Ta4Fe3 (space group P6/mmm)
functional: DFT-r2SCAN
principal component of the electric field gradient at the iron site: -0.82 ×10²¹ V/m²
asymmetry parameter η of the Fe EFG tensor: 0.15

In5CsBr6 (space group C2/m, monoclinic)
functional: r2SCAN+rVV10
principal component of the electric field gradient at the cesium site: -6.71 ×10²¹ V/m²
asymmetry parameter η of the Cs EFG tensor: 0.51
absolute value of the nuclear quadrupole coupling constant of cesium: 0.557 MHz
Cs NQR frequency ν_NQR (highest line): 0.116 MHz

MnBiNaF6 (space group P-31c, trigonal)
functional: r2SCAN+U
principal component of the electric field gradient at the fluorine site: 6.67 ×10²¹ V/m²
asymmetry parameter η of the F EFG tensor: 0.47

C26H22Br2N2O2 (space group P-1, triclinic)
functional: r2SCAN+rVV10
principal component of the electric field gradient at the oxygen site: 15.1 ×10²¹ V/m²
asymmetry parameter η of the O EFG tensor: 0.50
absolute value of the nuclear quadrupole coupling constant of oxygen: 9.35 MHz
O NQR frequency ν_NQR (highest line): 2.69 MHz
principal component of the electric field gradient at the nitrogen site: -3.23 ×10²¹ V/m²
asymmetry parameter η of the N EFG tensor: 0.42

Ni2Ca3As4 (space group C2/m, monoclinic)
functional: DFT-r2SCAN
principal component of the electric field gradient at the nickel site: 1.74 ×10²¹ V/m²
asymmetry parameter η of the Ni EFG tensor: 0.60
absolute value of the nuclear quadrupole coupling constant of nickel: 6.81 MHz
Ni NQR frequency ν_NQR (highest line): 3.60 MHz

Nb2ZrZnO8 (space group P2, monoclinic)
functional: DFT-r2SCAN
principal component of the electric field gradient at the zinc site: 3.23 ×10²¹ V/m²
asymmetry parameter η of the Zn EFG tensor: 0.55
absolute value of the nuclear quadrupole coupling constant of zinc: 9.54 MHz
Zn NQR frequency ν_NQR (highest line): 2.72 MHz
principal component of the electric field gradient at the zirconium site: 5.73 ×10²¹ V/m²
asymmetry parameter η of the Zr EFG tensor: 0.26

Rh3TeBr7 (space group P3m1, trigonal)
functional: r2SCAN+rVV10
principal component of the electric field gradient at the rhodium site: -1.77 ×10²¹ V/m²
asymmetry parameter η of the Rh EFG tensor: 0.25
principal component of the electric field gradient at the tellurium site: -14.7 ×10²¹ V/m²
asymmetry parameter η of the Te EFG tensor: 0.00

AlRu2YC (space group Cmcm, orthorhombic)
functional: DFT-r2SCAN
principal component of the electric field gradient at the yttrium site: 1.80 ×10²¹ V/m²
asymmetry parameter η of the Y EFG tensor: 0.21
principal component of the electric field gradient at the ruthenium site: -4.75 ×10²¹ V/m²
asymmetry parameter η of the Ru EFG tensor: 0.66
absolute value of the nuclear quadrupole coupling constant of ruthenium: 52.8 MHz
Ru NQR frequency ν_NQR (highest line): 14.8 MHz

NaRbSiF6 (space group P312, trigonal)
functional: DFT-r2SCAN
principal component of the electric field gradient at the rubidium site: -3.67 ×10²¹ V/m²
asymmetry parameter η of the Rb EFG tensor: 0.00
absolute value of the nuclear quadrupole coupling constant of rubidium: 11.9 MHz
Rb NQR frequency ν_NQR (highest line): 5.93 MHz
principal component of the electric field gradient at the sodium site: 1.16 ×10²¹ V/m²
asymmetry parameter η of the Na EFG tensor: 0.00

CsTlGeOS2 (space group C2/m)
functional: r2SCAN+rVV10
principal component of the electric field gradient at the germanium site: 9.64 ×10²¹ V/m²
asymmetry parameter η of the Ge EFG tensor: 0.33
absolute value of the nuclear quadrupole coupling constant of germanium: 45.7 MHz
Ge NQR frequency ν_NQR (highest line): 7.55 MHz
principal component of the electric field gradient at the oxygen site: 8.99 ×10²¹ V/m²
asymmetry parameter η of the O EFG tensor: 0.98

ZnPtO3 (space group R-3)
functional: DFT-r2SCAN
principal component of the electric field gradient at the zinc site: 4.86 ×10²¹ V/m²
asymmetry parameter η of the Zn EFG tensor: 0.00
absolute value of the nuclear quadrupole coupling constant of zinc: 14.3 MHz
Zn NQR frequency ν_NQR (highest line): 4.30 MHz
principal component of the electric field gradient at the oxygen site: -11.9 ×10²¹ V/m²
asymmetry parameter η of the O EFG tensor: 0.27

(C8H12N2)(C2H2O4) (space group P-1, triclinic)
functional: r2SCAN+rVV10
principal component of the electric field gradient at the nitrogen site: -8.31 ×10²¹ V/m²
asymmetry parameter η of the N EFG tensor: 0.32
absolute value of the nuclear quadrupole coupling constant of nitrogen: 4.11 MHz
N NQR frequency ν_NQR (highest line): 3.41 MHz

Bi2AlHf6 (space group P-62m, hexagonal)
functional: DFT-r2SCAN
principal component of the electric field gradient at the aluminum site: -2.68 ×10²¹ V/m²
asymmetry parameter η of the Al EFG tensor: 0.00
absolute value of the nuclear quadrupole coupling constant of aluminum: 9.51 MHz
Al NQR frequency ν_NQR (highest line): 2.85 MHz
principal component of the electric field gradient at the bismuth site: 5.11 ×10²¹ V/m²
asymmetry parameter η of the Bi EFG tensor: 0.00

Al4Mo3Hf2 (space group Fmmm, orthorhombic)
functional: DFT-r2SCAN
principal component of the electric field gradient at the hafnium site: 3.82 ×10²¹ V/m²
asymmetry parameter η of the Hf EFG tensor: 0.35
absolute value of the nuclear quadrupole coupling constant of hafnium: 312 MHz
Hf NQR frequency ν_NQR (highest line): 65.9 MHz
principal component of the electric field gradient at the aluminum site: -2.48 ×10²¹ V/m²
asymmetry parameter η of the Al EFG tensor: 0.47

GaZnPdSr (space group R3m, rhombohedral)
functional: DFT-r2SCAN
principal component of the electric field gradient at the strontium site: -7.38 ×10²¹ V/m²
asymmetry parameter η of the Sr EFG tensor: 0.00
absolute value of the nuclear quadrupole coupling constant of strontium: 54.4 MHz
Sr NQR frequency ν_NQR (highest line): 9.07 MHz
principal component of the electric field gradient at the palladium site: 11.9 ×10²¹ V/m²
asymmetry parameter η of the Pd EFG tensor: 0.00

Cs3RbO8 (space group I-42m, tetragonal)
functional: r2SCAN+rVV10
principal component of the electric field gradient at the rubidium site: 0.053 ×10²¹ V/m²
asymmetry parameter η of the Rb EFG tensor: 0.00
absolute value of the nuclear quadrupole coupling constant of rubidium: 0.170 MHz
Rb NQR frequency ν_NQR (highest line): 0.085 MHz

SnInPt2 (space group Pmmn, orthorhombic)
functional: DFT-r2SCAN
principal component of the electric field gradient at the indium site: 7.51 ×10²¹ V/m²
asymmetry parameter η of the In EFG tensor: 0.29
absolute value of the nuclear quadrupole coupling constant of indium: 140 MHz
In NQR frequency ν_NQR (highest line): 23.2 MHz
principal component of the electric field gradient at the tin site: 7.50 ×10²¹ V/m²
asymmetry parameter η of the Sn EFG tensor: 0.19

GaPd7As2 (space group I4/mmm, tetragonal)
functional: DFT-r2SCAN
principal component of the electric field gradient at the gallium site: -1.45 ×10²¹ V/m²
asymmetry parameter η of the Ga EFG tensor: 0.00
absolute value of the nuclear quadrupole coupling constant of gallium: 5.99 MHz
Ga NQR frequency ν_NQR (highest line): 2.99 MHz
principal component of the electric field gradient at the arsenic site: -3.59 ×10²¹ V/m²
asymmetry parameter η of the As EFG tensor: 0.00

Rh4NiY2P3 (space group P-4m2, tetragonal)
functional: DFT-r2SCAN
principal component of the electric field gradient at the yttrium site: -1.92 ×10²¹ V/m²
asymmetry parameter η of the Y EFG tensor: 0.13
principal component of the electric field gradient at the nickel site: 0.17 ×10²¹ V/m²
asymmetry parameter η of the Ni EFG tensor: 0.00
absolute value of the nuclear quadrupole coupling constant of nickel: 0.669 MHz
Ni NQR frequency ν_NQR (highest line): 0.334 MHz

InAu4Sr2Ge3 (space group P-4m2, tetragonal)
functional: DFT-r2SCAN
principal component of the electric field gradient at the strontium site: 1.90 ×10²¹ V/m²
asymmetry parameter η of the Sr EFG tensor: 0.57
absolute value of the nuclear quadrupole coupling constant of strontium: 14.0 MHz
Sr NQR frequency ν_NQR (highest line): 2.27 MHz
principal component of the electric field gradient at the indium site: -8.63 ×10²¹ V/m²
asymmetry parameter η of the In EFG tensor: 0.00

TaHf2N4 (space group Fd-3m, cubic)
functional: DFT-r2SCAN
principal component of the electric field gradient at the hafnium site: -1.31 ×10²¹ V/m²
asymmetry parameter η of the Hf EFG tensor: 0.00
absolute value of the nuclear quadrupole coupling constant of hafnium: 107 MHz
Hf NQR frequency ν_NQR (highest line): 22.9 MHz
principal component of the electric field gradient at the tantalum site: 0.00 ×10²¹ V/m²
principal component of the electric field gradient at the nitrogen site: 0.52 ×10²¹ V/m²

Pd3CdK4O8 (space group C2/m, monoclinic)
functional: DFT-r2SCAN
principal component of the electric field gradient at the cadmium site: 24.6 ×10²¹ V/m²
asymmetry parameter η of the Cd EFG tensor: 0.23

NaMnZr2F11 (space group C2/m)
functional: r2SCAN+U
principal component of the electric field gradient at the sodium site: 1.70 ×10²¹ V/m²
asymmetry parameter η of the Na EFG tensor: 0.29
absolute value of the nuclear quadrupole coupling constant of sodium: 4.27 MHz
Na NQR frequency ν_NQR (highest line): 2.16 MHz
principal component of the electric field gradient at the manganese site: 0.86 ×10²¹ V/m²
asymmetry parameter η of the Mn EFG tensor: 0.85

Au4Si (space group C2221)
functional: DFT-r2SCAN
principal component of the electric field gradient at the silicon site: -1.32 ×10²¹ V/m²
asymmetry parameter η of the Si EFG tensor: 0.56

Zn2AuCa2P3 (space group P6_3/mmc, hexagonal)
functional: DFT-r2SCAN
principal component of the electric field gradient at the calcium site: -0.14 ×10²¹ V/m²
asymmetry parameter η of the Ca EFG tensor: 0.00
absolute value of the nuclear quadrupole coupling constant of calcium: 0.139 MHz
Ca NQR frequency ν_NQR (highest line): 0.030 MHz
principal component of the electric field gradient at the zinc site: -0.40 ×10²¹ V/m²
asymmetry parameter η of the Zn EFG tensor: 0.00

ScCuAl (space group Imma)
functional: DFT-r2SCAN
principal component of the electric field gradient at the scandium site: -0.37 ×10²¹ V/m²
asymmetry parameter η of the Sc EFG tensor: 0.42
absolute value of the nuclear quadrupole coupling constant of scandium: 1.97 MHz
Sc NQR frequency ν_NQR (highest line): 0.414 MHz
principal component of the electric field gradient at the copper site: -1.90 ×10²¹ V/m²
asymmetry parameter η of the Cu EFG tensor: 0.88

Nb4Ta2Si5 (space group Ibam, orthorhombic)
functional: DFT-r2SCAN
principal component of the electric field gradient at the tantalum site: -18.2 ×10²¹ V/m²
asymmetry parameter η of the Ta EFG tensor: 0.91
absolute value of the nuclear quadrupole coupling constant of tantalum: 1397 MHz
Ta NQR frequency ν_NQR (highest line): 273 MHz

WRb2Br6 (space group C2/m, monoclinic)
functional: r2SCAN+U+rVV10
principal component of the electric field gradient at the rubidium site: 0.52 ×10²¹ V/m²
asymmetry parameter η of the Rb EFG tensor: 0.09
absolute value of the nuclear quadrupole coupling constant of rubidium: 1.69 MHz
Rb NQR frequency ν_NQR (highest line): 0.848 MHz
principal component of the electric field gradient at the tungsten site: 29.1 ×10²¹ V/m²
asymmetry parameter η of the W EFG tensor: 0.39

Cu2NaTeCl8 (space group P-1, triclinic)
functional: r2SCAN+U+rVV10
principal component of the electric field gradient at the sodium site: -0.65 ×10²¹ V/m²
asymmetry parameter η of the Na EFG tensor: 0.67
absolute value of the nuclear quadrupole coupling constant of sodium: 1.63 MHz
Na NQR frequency ν_NQR (highest line): 0.871 MHz
principal component of the electric field gradient at the copper site: -8.03 ×10²¹ V/m²
asymmetry parameter η of the Cu EFG tensor: 0.45

Ga3Ni12Ge (space group P4/mmm, tetragonal)
functional: DFT-r2SCAN
principal component of the electric field gradient at the germanium site: 0.25 ×10²¹ V/m²
asymmetry parameter η of the Ge EFG tensor: 0.00
absolute value of the nuclear quadrupole coupling constant of germanium: 1.19 MHz
Ge NQR frequency ν_NQR (highest line): 0.199 MHz

Pt2Rh8V (space group P-1, triclinic)
functional: DFT-r2SCAN
principal component of the electric field gradient at the vanadium site: -0.41 ×10²¹ V/m²
asymmetry parameter η of the V EFG tensor: 0.66
absolute value of the nuclear quadrupole coupling constant of vanadium: 0.522 MHz
V NQR frequency ν_NQR (highest line): 0.107 MHz

Fe4SnAs12 (space group Im-3)
functional: DFT-r2SCAN
principal component of the electric field gradient at the iron site: 6.50 ×10²¹ V/m²
asymmetry parameter η of the Fe EFG tensor: 0.00
principal component of the electric field gradient at the tin site: 0.00 ×10²¹ V/m²
principal component of the electric field gradient at the arsenic site: -15.9 ×10²¹ V/m²
asymmetry parameter η of the As EFG tensor: 0.58
absolute value of the nuclear quadrupole coupling constant of arsenic: 120 MHz